Simulation summary

Formula	Space group	System	Theory	Result
ScCuBaS3	Cmcm, orthorhombic	-	r²SCAN	total magnetic moment per atom 0.0 μB/atom
Ni3Hg2S2	R-3m	-	r²SCAN	total magnetic moment per atom 0.0 μB/atom
MnTiH	P4/mmm, tetragonal	spin polarisation off	r²SCAN	average volume per atom 10 A^3/atom
ScAuMgSiS4	P1, triclinic	-	r2SCAN+rVV10	total magnetic moment per atom 0.0 μB/atom